Calculated properties

gas-phase ion-pair formation e⁻ + AsH2(SMe) → AsH2⁺ + SMe⁻ + e⁻; CCSD(T)//ωB97X-D3(BJ) (remark: not checked against measurements); thermodynamic threshold energy at 0 K: 9.96 eV
gas-phase reaction CH3CH2SH + cyclo[CH2SiH2CH2SiH2] → CH3CH2SSiH2CH2SiH2CH3, second reactant: a molecular model of a carbosilane ring of two Si; surface modeled: a low-k organosilicate; PBE0-D3(BJ)//ωB97X-D3(BJ) (remark: not checked against measurements); ΔH of reaction at 298 K: -139.8 kJ/mol
WO3 in No. 14, F interstitial (F_i); r²SCAN (remark: the guest may have taken a host atom's site); QTAIM charge of the F atom with the defect in the +3 charge state: -0.72 e
Sr2HfO4 in No. 138; HSE06 on r2SCAN+rVV10 geometries; calculated energy gap: 5.4 eV
OCH2CF3⁻ + TaCl4 fragmentation channel in DEA to gaseous TaCl4(OCH2CF3); B2GP-PLYP-D3(BJ)//ωB97X-D3(BJ) (remark: not checked against measurements); thermodynamic threshold energy at 0 K: 1.73 eV
dissociative ionization of gaseous LaS by electron impact to form La⁺ + S + 2 e⁻; PBE0-D3(BJ)//ωB97X-D3(BJ) (remark: not checked against measurements; an atom's spin-orbit lowering may be too small); thermodynamic threshold energy at 0 K: 11.27 eV
antiperovskite Ti3AlN, r2SCAN structure; HSE06 + Boltzmann transport with a constant relaxation time (remark: the same calculation in r2SCAN missed its lab check on Hall coefficients for a constant mean free path; the lattice has imaginary phonons at 295 K in one or more functionals); ordinary Hall effect (OHE) coefficient at 295 K (weak field, negative for electrons): 3.22 ×10⁻¹⁰ m³/C
S on a Co site at the Σ5 (310)[001] symmetric tilt grain boundary of CaF2-type CoSi2, one solute atom per 0.89 nm²; r²SCAN (remark: not checked against measurements; a lower, rearranged form isn't counted; the host has moments that may be an artifact; the fracture surfaces are metastable); Rice-Wang change in work of separation per solute atom, solute at its most stable site on either fracture surface (negative if embrittling): -3.38 eV; segregation-induced change in ideal work of fracture per unit area, solute at its most stable site on either fracture surface: -0.61 J m-2; solute segregation energy to the free surface of CoSi2, substitutional bulk reference, most favourable site on either fracture surface (negative favours segregation): -3.87 eV
α-Al2O3, Zn substituting for Al (Zn_Al), charge -1; r²SCAN; minimum principal value of the onsite force-constant tensor Φii of the zinc atom: 9.6 eV/Å²; on-site force constant of Zn along the intermediate principal axis: 17.5 eV/Å²; largest eigenvalue of the on-site force-constant matrix of Zn: 17.5 eV/Å²
the gas-phase dissociation SiHClBr2⁺ → SiHBr2 + Cl⁺; ωB97M-V//ωB97X-D3(BJ) (remark: not checked against measurements); ΔE of dissociation at 0 K: 7.29 eV
the reaction BH3* → BH2* + H* on Mo(111); RPBE//rev-vdW-DF2 (remark: not checked against measurements); ΔE_rxn (species adsorbed separately): -0.27 eV
pseudomorphic Zn on clean Ti-terminated TiN(111); r2SCAN+rVV10 (remark: this method missed its lab check on wetting; the slab's magnetism may be an artefact); ΔE per atom for adding monolayer 1 from unstrained bulk metal (< 0 for wetting): -0.68 eV; incremental formation energy per atom of layer 2 vs. unstrained bulk metal: 0.02 eV; incremental formation energy per atom of layer 3 vs. unstrained bulk metal: 0.03 eV; surface energy change Δγ at 1 ML, with the film metal referenced to its bulk: -1.42 J m-2; mean adatom binding energy in the first ML, gas-phase atom reference (positive = bound): 2.37 eV
monoclinic Ga2O3, N substituting for O adjacent to an O vacancy (N_O–V_O), charge +2, spin 1/2, on the O site with 4 Ga at a mean 2.01 Å and the O site with 3 Ga at a mean 1.87 Å, about C1 symmetry, nucleus: Ga with 3 O at 1.84 to 1.87 Å and 1 N at 1.89 Å, 1.89 Å from the atom with the most spin; r2SCAN on HSE06 geometries; CQ(⁶⁹Ga): 13.1 MHz; integrated spin magnetization in the atom's Voronoi volume: -0.003 electrons
rhombohedral LaAlO3, diffusion of interstitial H, path: the lowest for long-range travel, charge +1; GGA-PBEsol (remark: rough, as the host's stress is far from linear; a rival form or path lies close; an unconfirmed saddle; not checked against measurements); ΔP_min, lowest principal value of the transition-state elastic dipole tensor less the orientational average of the ground-state one (P > 0 for expansion): -5.4 eV; intermediate principal value of the saddle-point elastic dipole tensor relative to the orientation-averaged ground state (positive = expansive): 1.6 eV; highest principal value of the activation elastic dipole tensor (saddle point minus orientation-averaged ground state, positive for expansion): 6.4 eV
amorphous InGaZnO4, O atom (bonded to 2 In and 2 Ga; 2.70 Å from the defect) at an O vacancy holding one H (charge +1; as H on metal; the missing O was bonded to 3 In and 1 Zn; nearest metals In at 2.1 Å, In at 2.3 Å, In at 2.4 Å, Zn at 2.4 Å and Zn at 3.0 Å); r²SCAN (remark: such values missed their lab check; a learned potential made the glass); ¹⁷O NMR quadrupolar coupling parameter C_Q: 1.96 MHz; quadrupolar asymmetry parameter ηQ: 0.62
gaseous BMe2(O2CH), name: (formato)dimethylborane; CCSD(T)//ωB97X-D3(BJ) (remark: not checked against measurements); ionisation energy (vertical): 11.20 eV; adiabatic ionization potential: 9.97 eV
amorphous AlOF, reaction Al* + 3 F* + SiCl4(g) → Al vacancy + AlF2Cl(g) + SiFCl3(g) at a top Al atom (originally bonded to 4 F and 2 O), in a rebuilt form of the surface, 1.39 nm² cell; RPBE//r2SCAN+rVV10 (remark: r2SCAN+rVV10 missed its lab check on which materials etch; one site of one small amorphous model); overall reaction energy per atom removed: 2.78 eV
sinoite (Si2N2O), oxygen divacancy (V_O–V_O), charge -2, atom: Si with 3 N at 1.75 to 1.96 Å and 1 Si at 2.31 Å, 1.3 Å from the defect; r²SCAN (remark: the vacancy's electrons may be shared out unevenly); ground-state Bader charge of Si: 1.91 e; Δq_Bader(Si) relative to the pristine bulk: -1.22 e
Si3≡Si• dangling bond near the HfO2/Si(001) interface, 0.7 Å into the Si from interface 2, the lower (001) face of Si against HfO2, total charge 0, reaction: Si• + HCl → Si-Cl + H; RPBE + transition-state theory with a kT/h prefactor (remark: one path at one site in one model; the released atom ends up bonded, not free; the products have a lower arrangement; not checked against measurements); log10(k_reverse [s⁻¹]) at 125 °C, incl. ZPE: 0.0; log10(k_reverse [s⁻¹]) at 400 °C, incl. ZPE: 5.5
gas-phase ion-pair formation e⁻ + SiH3(iPr-amd) → SiH2(iPr-amd)⁺ + H⁻ + e⁻, iPr-amd: N,N'-diisopropylacetamidinato; r2SCAN-D4//ωB97X-D3(BJ) (remark: not checked against measurements); thermodynamic threshold energy at 0 K: 7.20 eV
RhCl adsorbed on Rh(111) with an Si precoverage of 15.9 nm⁻², 1.01 nm² cell; rev-vdW-DF2; d(Rh_ads–Si_surf), shortest: 2.26 Å; nearest-neighbour distance from adsorbate Rh to surface Rh: 3.07 Å; intra-adsorbate Rh–Cl bond length: 2.25 Å
β-Ga2O3 (C2/m) with 8.33% In occupancy of the Ga sublattice (N_In = 3.2×10²¹ cm⁻³), periodic array of neutral dopants, site beside 6 O, at the undoped r2SCAN lattice, no spin-orbit coupling; TASK on r2SCAN geometries (remark: the same calculation in HSE06 missed its lab check); calculated Δ(EC − EV) on doping for the host-like band edges: 0.045 eV
V_O near the Al2O3/GaN(0001) interface, 4.7 Å into the amorphous Al2O3 from interface 2, the N face, (000-1), of GaN against Al2O3, total charge +1, reaction: H in the O vacancy → the vacancy + H on a nearby anion; HSE (remark: one path at one site in one model; not checked against measurements); Ea (forward): 3.15 eV; reverse activation energy: 0.32 eV; energy difference between final and initial states, E_f − Ei: 2.84 eV
clean Ru(0001), reaction Ta(NMe2)5 → C10H29N5Ta* + H* (by C-H scission; Ta(NMe2)5 = pentakis(dimethylamido)tantalum) at a full inhibitor layer of aniline (bound by aniline → C6H6N* + ½ H2; 1.9 per nm²), less one molecule per cell,, 1.57 nm² cell, gas at 10 Pa; transition-state theory on optB88-vdW//r2SCAN+rVV10 (remark: not checked against measurements; with estimated vibrations); Arrhenius activation energy of the reaction from the adsorbed state at 250 °C: 0.33 eV; log10 of the rate constant from the adsorbed state in s⁻¹ at 250 °C: 6.4; log10 of the rate constant of the reverse reaction in s⁻¹ at 250 °C: 6.3; log10 of the reaction probability per surface collision at 250 °C: -1.1